Computed values

r²SCAN on HSE06 geometries predicts that Cr substituting for Si (CrSi) in sinoite (disilicon dinitride oxide) (charge 0, spin 1, about C1 symmetry, nucleus: Cr with 1 O at 1.73 Å and 3 N at 1.82 to 1.84 Å, part of the defect and with the most spin) (remark: transition-metal guests' couplings missed their lab check; the orbital term is left out, and may be large; in a test radical the isotropic part was over 25% off the all-electron value) has a ⁵³Cr dipolar hyperfine coupling A_dip (A∥ = A_iso + 2A_dip) of 6.22 MHz.